DFT results

formula & space group & system & method & remark & result \\
\hline
monoclinic Mo$_{2}$WTa & C2/m & - & AM05 & - & density of states within about 0.2 eV of the Fermi level 0.404 states/eV per atom; mean Fermi velocity 7.660 10⁵ m/s \\
monoclinic ordered Tl$_{2}$S$_{0.5}$Se$_{0.5}$ & C2/m & - & r2SCAN+rVV10 & - & density of states within about 0.2 eV of the Fermi level 0.061 states/eV per atom; shear modulus (Hill average) 9.55 GPa; Young's modulus (Hill average) 25.01 GPa; Poisson's ratio (Hill average) 0.309; longitudinal speed of sound in a polycrystal 2.035 km/s; transverse speed of sound in a polycrystal 1.069 km/s \\
cubic AuCo$_{7}$ & Fm$\bar{3}$m & - & DFT-LDA & - & density of states within about 0.2 eV of the Fermi level 1.206 states/eV per atom; spin polarisation near the Fermi level -71.11 %; largest spin moment on one atom 1.596 μB \\
orthorhombic ordered PbGe$_{0.25}$Sn$_{0.75}$ & Cmm2 & +3.6% uniaxial strain along [001] & r2SCAN meta-GGA & - & density of states within about 0.2 eV of the Fermi level 0.184 states/eV per atom; energy relative to the unstrained cell 4.407 meV/atom; uniaxial stress, positive in tension 1.036 GPa \\
tetragonal YLa$_{2}$MgN & P4/mmm & on the lattice of MgLa2InN & r2SCAN-L & - & density of states within about 0.2 eV of the Fermi level 1.134 states/eV per atom \\
zinc-blende cobalt mononitride & - & -1.5% uniaxial strain along [110] & HSE06 hybrid DFT & - & density of states within about 0.2 eV of the Fermi level 0.589 states/eV per atom; mean Fermi velocity 5.803 10⁵ m/s; energy relative to the unstrained cell -0.623 meV/atom; uniaxial stress, positive in tension 0.422 GPa \\
tetragonal PbTe$_{2}$ & I4/mcm & - & WC & - & density of states within about 0.2 eV of the Fermi level 0.130 states/eV per atom \\
hexagonal Fe$_{2}$Ge & P6$_{3}$/mmc & - & DFT-LDA & - & density of states within about 0.2 eV of the Fermi level 1.094 states/eV per atom; spin polarisation near the Fermi level -41.94 %; largest spin moment on one atom 2.090 μB \\
tetragonal AgRuLa$_{2}$C & P4/mmm & - & vdW-DF2 & - & density of states within about 0.2 eV of the Fermi level 0.589 states/eV per atom; shear modulus (Hill average) 31.52 GPa; Young's modulus (Hill average) 83.62 GPa; elastic constant C11 136.0 GPa; elastic constant C12 36.75 GPa; elastic constant C13 36.61 GPa \\
tetragonal Sn$_{4}$Te$_{5}$ & I4/m & - & GGA-PBEsol & - & density of states within about 0.2 eV of the Fermi level 0.596 states/eV per atom; shear modulus (Hill average) 13.07 GPa; Young's modulus (Hill average) 34.88 GPa; elastic constant C11 64.89 GPa; elastic constant C12 16.13 GPa; elastic constant C13 17.38 GPa \\
cubic Cu$_{4}$AgZr & F$\bar{4}$3m & - & r2SCAN+rVV10 & - & density of states within about 0.2 eV of the Fermi level 0.525 states/eV per atom \\
tetragonal Al$_{2}$Ni$_{4}$TiSc & P4/mmm & - & vdW-DF3-opt2 & - & density of states within about 0.2 eV of the Fermi level 0.666 states/eV per atom \\
SrHgIn2Ge & I4mm & -0.8% biaxial strain in the (110) plane & HSE06 hybrid DFT & doubtful & density of states within about 0.2 eV of the Fermi level 0.223 states/eV per atom \\
cubic ZnPd$_{3}$ & Pm$\bar{3}$m & -0.75% biaxial strain in the (001) plane & GGA-PBEsol & - & density of states within about 0.2 eV of the Fermi level 1.014 states/eV per atom; mean Fermi velocity 3.637 10⁵ m/s; energy relative to the unstrained cell 0.647 meV/atom; mean in-plane stress, positive in tension -0.975 GPa \\
hexagonal Zn$_{3}$Pt$_{2}$Ca & P6/mmm & - & HSE06 hybrid DFT & - & density of states within about 0.2 eV of the Fermi level 0.328 states/eV per atom \\
orthorhombic Ni$_{5}$Mo & Cmmm & - & r2SCAN-L & - & density of states within about 0.2 eV of the Fermi level 0.916 states/eV per atom \\
Ru5Ge & P-3m1 & on the lattice of Fe5Ge & r2SCAN meta-GGA & - & density of states within about 0.2 eV of the Fermi level 0.912 states/eV per atom \\
orthorhombic V$_{2}$Ti & Cmmm & - & HSE06 hybrid DFT & - & density of states within about 0.2 eV of the Fermi level 0.883 states/eV per atom \\
tetragonal HgTi & P4/nmm & - & HISS & doubtful & density of states within about 0.2 eV of the Fermi level 0.493 states/eV per atom; mean Fermi velocity 4.553 10⁵ m/s \\
Si5CGe4 & I-4m2 & at 6 GPa & HSE06 hybrid DFT & - & density of states within about 0.2 eV of the Fermi level 0.016 states/eV per atom \\
ScRhPdCu & Pmmm & - & rev-vdW-DF2 & - & density of states within about 0.2 eV of the Fermi level 0.582 states/eV per atom; mean Fermi velocity 3.979 10⁵ m/s \\
orthorhombic NiMo$_{3}$ & Cmmm & - & AM05 & - & density of states within about 0.2 eV of the Fermi level 0.811 states/eV per atom; mean Fermi velocity 4.621 10⁵ m/s \\
tetragonal GaRh$_{2}$BaAs & I4mm & - & r2SCAN meta-GGA & - & density of states within about 0.2 eV of the Fermi level 0.265 states/eV per atom \\
Sr2Rh3Sn & R-3m & - & r2SCAN meta-GGA & - & density of states within about 0.2 eV of the Fermi level 0.530 states/eV per atom; Drude plasma energy (mean over directions) 3.858 eV; Drude plasma energy (in the basal plane) 3.485 eV; Drude plasma energy (along c) 4.512 eV; resistivity times mean free path, ρλ (mean over directions) 16.45 10⁻¹⁶ Ω m²; resistivity times mean free path, ρλ (in the basal plane) 19.41 10⁻¹⁶ Ω m² \\
Ir3PtGe4 & P4/mmm & - & rVV10 & - & density of states within about 0.2 eV of the Fermi level 0.668 states/eV per atom \\
tetragonal Al$_{2}$Ir$_{2}$La & I4/mmm & - & r2SCAN+SOC & - & density of states within about 0.2 eV of the Fermi level 0.504 states/eV per atom \\
orthorhombic PbCa$_{2}$Sb$_{2}$ & Immm & - & r2SCAN meta-GGA & - & density of states within about 0.2 eV of the Fermi level 0.322 states/eV per atom \\
tetragonal Li$_{3}$Zn & I4/mmm & on the lattice of ZnAl3 & HSE12 & - & density of states within about 0.2 eV of the Fermi level 0.306 states/eV per atom; mean Fermi velocity 10.57 10⁵ m/s \\
rhombohedral GaNiLa$_{2}$ & R3m & - & r2SCAN meta-GGA & - & density of states within about 0.2 eV of the Fermi level 0.984 states/eV per atom; mean Fermi velocity 2.457 10⁵ m/s; Drude plasma energy (mean over directions) 2.815 eV; Drude plasma energy (in the basal plane) 2.864 eV; Drude plasma energy (along c) 2.714 eV; resistivity times mean free path, ρλ (mean over directions) 16.02 10⁻¹⁶ Ω m² \\
orthorhombic RhIrW$_{2}$ & Cmmm & - & rSCAN & - & density of states within about 0.2 eV of the Fermi level 0.458 states/eV per atom \\
VZn3Cu2 & P4/mmm & - & GGA-PBEsol & - & density of states within about 0.2 eV of the Fermi level 0.437 states/eV per atom; shear modulus (Hill average) 56.10 GPa; Young's modulus (Hill average) 149.2 GPa; elastic constant C11 235.0 GPa; elastic constant C12 83.40 GPa; elastic constant C13 122.8 GPa \\
Hf4AuSnN2 & P-6m2 & - & WC & - & density of states within about 0.2 eV of the Fermi level 0.373 states/eV per atom \\